HSE06 on r²SCAN geometries predicts that indium on the phosphorus sublattice at the P-core 30° Shockley partial dislocation in cubic indium(III) phosphide (F-43m, #216) (Burgers vector 1/6⟨112⟩, line along ⟨110⟩, glide plane (111), core structure: glide set, with its core atoms paired along the line, one defect per 16.7 Å of line) (remark: the same calculation in r2SCAN missed its lab check in Si) has a binding energy to the dislocation (positive if they attract, Fermi level at mid-gap, charge 0 at the core and +1 in the bulk) of 1.51 eV, a binding energy to the dislocation (positive if they attract, charge 0) of 1.56 eV and a binding energy to the dislocation (positive if they attract, charge -1) of 1.49 eV.

HSE06 on r²SCAN geometries gives interstitial hafnium atom at a 90° Shockley partial dislocation in cubic elemental silicon (Fd-3m, #227) (Burgers vector 1/6⟨112⟩, line along ⟨110⟩, glide plane (111), core structure: glide set, with the single-period reconstruction, one defect per 15.4 Å of line) (remark: the same calculation in r2SCAN missed its lab check; the clean core has a lower form, which was corrected for) a binding energy to the dislocation (positive if they attract, Fermi level 0.1 eV above the valence band) of 1.41 eV and a binding energy to the dislocation (positive if they attract, Fermi level 0.98 eV above the valence band) of 1.65 eV.

r²SCAN gives substitutional B on the Ga site at the As-core 30° Shockley partial in cubic gallium(III) arsenide (F-43m, #216) (Burgers vector 1/6⟨112⟩, line along ⟨110⟩, glide plane (111), core structure: glide set, with its core atoms paired along the line, one defect per 16.0 Å of line) (remark: this method missed its lab check in Si) a binding energy to the dislocation (positive if they attract, Fermi level 0.1 eV above the valence band) of 0.31 eV and a binding energy to the dislocation (positive if they attract, Fermi level 0.65 eV above the valence band) of 0.31 eV.

r²SCAN predicts that H interstitial at the Al-core 90° Shockley partial dislocation in cubic aluminium arsenide (F-43m, #216) (Burgers vector 1/6⟨112⟩, line along ⟨110⟩, glide plane (111), core structure: glide set, with the double-period reconstruction, one defect per 16.1 Å of line) (remark: this method missed its lab check in Si; includes the potential of a charged line, which depends on the cell) has a binding energy to the dislocation (positive if they attract, Fermi level at mid-gap, charge +1 at the core and -1 in the bulk) of 2.12 eV and a binding energy to the dislocation (positive if they attract, charge +1) of 2.31 eV.

r²SCAN on PBEsol geometries predicts that Pd_Ta at the 1/2⟨111⟩ edge dislocation in cubic tantalum metal (Im-3m, #229) (Burgers vector 1/2⟨111⟩, line along ⟨112⟩, glide plane (110), one defect per 8.0 Å of line) (remark: this method missed its lab check) has a binding energy to the dislocation (positive if they attract) of 0.33 eV.

RPBE on PBEsol geometries gives Pt replacing W at a ⟨100⟩ dislocation of edge character in cubic wolfram (Im-3m, #229) (Burgers vector ⟨100⟩, line along ⟨011⟩, glide plane (011), one defect per 8.9 Å of line) (remark: the same calculation in r2SCAN missed its lab check) a binding energy to the dislocation (positive if they attract) of 1.84 eV.

HSE06 on r²SCAN geometries gives Cu on Si's site at the Si core of the 90° Shockley partial in SiC (F-43m) (Burgers vector 1/6⟨112⟩, line along ⟨110⟩, glide plane (111), core structure: glide set, with the double-period reconstruction, one defect per 12.3 Å of line) (remark: the same calculation in r2SCAN missed its lab check in Si) a binding energy to the dislocation (positive if they attract, Fermi level 0.64 eV above the valence band) of 3.22 eV and a binding energy to the dislocation (positive if they attract, Fermi level 2.23 eV above the valence band) of 2.33 eV.

HSE06 on r²SCAN geometries predicts that Co replacing Ge at a full screw dislocation in cubic germanium (Fd-3m, #227) (Burgers vector 1/2⟨110⟩, line along ⟨110⟩, core structure: glide set, reconstructed with a double period, one defect per 16.1 Å of line) (remark: the same calculation in r2SCAN missed its lab check in Si; an electronic state is unsure) has a binding energy to the dislocation (positive if they attract, Fermi level 0.17 eV above the valence band) of 0.93 eV and a binding energy to the dislocation (positive if they attract, Fermi level 0.42 eV above the valence band) of 0.73 eV.

HSE06 on r²SCAN geometries predicts that substitutional P on the N site at a pure-screw threading dislocation (b = c) in hexagonal aluminium nitride (P63mc, #186) (Burgers vector [0001], line along [0001], lowest core structure found, one defect per 10.0 Å of line) (remark: the same calculation in r2SCAN missed its lab check in Si; the core shifts or is rebuilt, so it depends on the defects' spacing) has a binding energy to the dislocation (positive if they attract, charge 0) of 4.44 eV.

HSE06 on r²SCAN geometries gives Zn on Ga's site at the threading screw (c-type) dislocation in GaN (P63mc) (Burgers vector [0001], line along [0001], lowest core structure found, one defect per 10.4 Å of line) (remark: the same calculation in r2SCAN missed its lab check in Si) a binding energy to the dislocation (positive if they attract, Fermi level at mid-gap, charge +1 at the core and -1 in the bulk) of 1.17 eV, a binding energy to the dislocation (positive if they attract, charge +1) of 4.14 eV and a binding energy to the dislocation (positive if they attract, charge -1) of 0.71 eV.